Simulation summary

A Zn atom (bonded to 5 O at 1.92 to 2.38 Å) in a-InGaZnO4 (cooling rate 3 K/ps) (defect-free, quenched sample 3) was studied in LAK on r2SCAN geometries (remark: such values missed their lab check; a learned potential made the glass), where its QCC C_Q for Zn-67 equals -22.3 MHz.